DFT results

- amorphous phase of InGaZnO4 (3 K/ps quench), Zn atom (neighbours O at 1.91, 2.00 and 2.03 Å; nearest metal Zn at 2.90 Å; 2.0 Å from the defect) at an O vacancy (charge +1; the missing O was bonded to 2 Ga and 2 Zn; nearest metals Ga at 1.8 Å, Zn at 2.0 Å, Zn at 2.3 Å, Ga at 2.4 Å and Ga at 3.6 Å): r2SCAN (remark: a learned potential made the glass; this form is never the stable one in HSE06) site-projected s spin magnetisation (PAW sphere) 0.018 electrons, l = 1 projected spin population in the atom's PAW augmentation sphere 0.028 electrons, local d spin magnetization in the PAW sphere 0.018 electrons